Within HSE06, rhombohedral Ag2Hf3OF12 (space group #166) is found to have a theoretical least direct gap of 5.15 eV, a theoretical band gap with spin-orbit coupling of 5.02 eV and a theoretical least direct gap with spin-orbit coupling of 5.05 eV.

Within r²SCAN+rVV10, triclinic PdTe2Se (space group #2) is found to have a states at Fermi level with spin-orbit coupling of 0.32 per eV per atom.

tetragonal Ti3PtO (space group #140) was studied in r2SCAN, where its states at the Fermi level per eV per atom of its element (Ti 3d) equals 1.01, its states at the Fermi level per eV per atom of its element (Pt 5d) equals 0.32 and its states at the Fermi level per eV per atom of its element (O 2p) equals 0.038.

Within r²SCAN+rVV10 shifted to the HSE06 gap, Na2Ga3Sb3 (space group Pnma) is found to have a refractive index at long wavelengths of 3.75, an electronic permittivity of 14.0, a refractive index at 589 nm of 5.04, a birefringence at long wavelengths of 0.276, a birefringence at 589 nm of 0.205 and an onset of direct absorption at 1 per μm of 1.15 eV.

Within r2SCAN, LaNi2SnSb (space group P4/nmm) is found to have a states at the Fermi level per eV per atom of its element (La 5d) of 0.74, a states at the Fermi level per eV per atom of its element (La 4f) of 0.11, a states at the Fermi level per eV per atom of its element (Ni 3d) of 0.72, a states at the Fermi level per eV per atom of its element (Sn 5s) of 0.041, a states at the Fermi level per eV per atom of its element (Sn 5p) of 0.48 and a states at the Fermi level per eV per atom of its element (Sb 5s) of 0.095.

Within r2SCAN, monoclinic SrCa2ZnF8 (space group #10) is found to have an energy above hull of 68 meV/atom, a cohesive energy of 4.97 eV/atom and a density of 3.98 g/cm³.

Within r2SCAN, Ru3Pt (space group P-6m2) is found to have a resistivity times mean free path along worst axis of 11.4 ×10⁻¹⁶ Ω m².

Within r2SCAN, Pt4B (space group I41/amd) is found to have a theoretical band gap of 0.0 eV.

tetragonal BaLaCrO4 (space group #107) was studied in r²SCAN+U, where its elastic constant (C11) equals 265 GPa, its elastic constant (C12) equals 76.7 GPa, its elastic constant (C13) equals 89.6 GPa, its elastic constant (C33) equals 252 GPa, its elastic constant (C44) equals 64.2 GPa and its elastic constant (C66) equals 78.8 GPa.

tetragonal K2BaGeSe4 (space group #121) was studied in r²SCAN + spin-orbit coupling, where its r2SCAN gap with the coupling equals 2.08 eV.

rhombohedral Ir3Zn2Ga2 (space group #166) was studied in r2SCAN, where its formation energy equals -0.3 eV/atom.

Within r2SCAN, hexagonal ScCuGe (space group #186) is found to have an elastic constant (C11) of 224 GPa, an elastic constant (C12) of 85.5 GPa, an elastic constant (C13) of 54.2 GPa, an elastic constant (C33) of 181 GPa and an elastic constant (C44) of 84.0 GPa.